ferroelectric orthorhombic hafnium oxide, strontium-on-hafnium substitution paired with a tantalum-on-hafnium substitution, charge -2, spin 1/2, about C1 symmetry, nucleus: Hf with 7 O at 1.95 to 2.28 Å, 3.96 Å from the atom with the most spin by DD-PBE0 on HSE06 geometries (remark: hardly checked against measurements for such a metal; the electron may be partly the host's own; the isotropic part lacks core polarization) → Hf-177 isotropic HFCC 6.72 MHz, ¹⁷⁷Hf anisotropic hyperfine parameter b (A∥ = a + 2b) 0.51 MHz